## gaseous WF5(OH)⁺, doublet, cation of: pentafluoro(hydroxo)tungsten
ωB97X-D3(BJ) results
∠(F–W–O)_max: 179 deg